tetragonal Ta₂B(101)/monoclinic Bi₂Se₃O₁₀(110)
functional: r2SCAN+rVV10
minimum interfacial distance: 1.82 Å
potential step due to the interface dipole: -1.95 eV

C15 PrPt₂(100)/orthorhombic Sb₂Se₃(100)
functional: r2SCAN+rVV10
minimum interfacial distance: 2.50 Å
potential step due to the interface dipole: -1.83 eV

tetragonal FePt(101)/monoclinic Lu₂SiO₅(11-1)
functional: r2SCAN+rVV10
minimum interfacial distance: 2.03 Å
potential step due to the interface dipole: 1.51 eV

tetragonal Ta₂Ni(110)/hexagonal CaAgP(10-10)
functional: r2SCAN+rVV10
minimum interfacial distance: 2.58 Å
potential step due to the interface dipole: 0.67 eV

Pm-3m LiTl(110) on P3121 Se(10-10)
functional: r2SCAN+rVV10
minimum interfacial distance: 2.38 Å
potential step due to the interface dipole: -1.15 eV

Pm-3m YbHg(100) on Pca21 ZrO2(100)
functional: r2SCAN+rVV10
minimum interfacial distance: 2.25 Å
potential step due to the interface dipole: -0.70 eV

hexagonal TaB₂(0001)/cubic K₂Se(111)
functional: r2SCAN+rVV10
minimum interfacial distance: 3.24 Å
potential step due to the interface dipole: 2.92 eV

R-3 Pd20Te7(01-12) on C2/m HgCdO2(11-1)
functional: r2SCAN+rVV10
minimum interfacial distance: 2.19 Å
potential step due to the interface dipole: 0.17 eV

cubic SrHg(110)/orthorhombic AlGaN₂(100) [wurtzite (11-20)]
functional: r2SCAN+rVV10
minimum interfacial distance: 2.52 Å
potential step due to the interface dipole: -1.25 eV

cubic ScAl₃(110)/tetragonal CdSnP₂(110)
functional: r2SCAN+rVV10
minimum interfacial distance: 2.45 Å
potential step due to the interface dipole: -0.93 eV

H-phase Ti₂AlN(0001)/rhombohedral Bi₂Se₃(0001)
functional: r2SCAN+rVV10
minimum interfacial distance: 2.46 Å
potential step due to the interface dipole: 0.08 eV

Fddd BaAu2P4(001) on P63mc CdSe(10-10)
functional: r2SCAN+rVV10
minimum interfacial distance: 2.31 Å

C2/m CuAl(001) on I-43m Li3NbO4(100)
functional: r2SCAN+rVV10
minimum interfacial distance: 1.89 Å
potential step due to the interface dipole: 1.32 eV

I4/mcm Mo5Si3(100) on 4H SiC(10-10)
functional: r2SCAN+rVV10
minimum interfacial distance: 1.97 Å
potential step due to the interface dipole: -0.58 eV

orthorhombic IrSi(010)/monoclinic ZrSe₃(001)
functional: r2SCAN+rVV10
minimum interfacial distance: 2.36 Å
potential step due to the interface dipole: 0.17 eV

tetragonal Nb₃Si₂(110)/monoclinic Te₂O₅(001)
functional: r2SCAN+rVV10
minimum interfacial distance: 1.63 Å
potential step due to the interface dipole: -1.36 eV